Simulation summary

DFT-r2SCAN run on AlNi (space group Pm3̄m, #221), B interstitial, most stable position, B coordination: 2 Ni + 4 Al finished: B vibrational energy ħω (lowest of three modes, frozen host lattice) = 70 meV, intermediate ħω of the three localized B modes in a rigid host lattice = 70 meV, highest vibrational mode energy ħω of B (host atoms fixed) = 112 meV
DFT-r2SCAN run on W (space group Im-3m), B trapped at a vacancy, B next to 5 W finished: B vibrational energy ħω (lowest of three modes, frozen host lattice) = 40 meV, intermediate ħω of the three localized B modes in a rigid host lattice = 44 meV, highest vibrational mode energy ħω of B (host atoms fixed) = 44 meV
DFT-r2SCAN run on Mo (space group Im-3m), interstitial B, most stable site, B next to 6 Mo finished: B vibrational energy ħω (lowest of three modes, frozen host lattice) = 71 meV, intermediate ħω of the three localized B modes in a rigid host lattice = 71 meV, highest vibrational mode energy ħω of B (host atoms fixed) = 114 meV
DFT-r2SCAN run on CuAl2 (space group I4/mcm), B trapped at a vacancy of Cu, B next to 2 Cu and 8 Al finished: B vibrational energy ħω (lowest of three modes, frozen host lattice) = 28 meV, intermediate ħω of the three localized B modes in a rigid host lattice = 28 meV, highest vibrational mode energy ħω of B (host atoms fixed) = 41 meV